Calculated properties

1. tetragonal HfZr2GeO8 (P-4m2): GGA-PBEsol energy of formation -2.99 eV/atom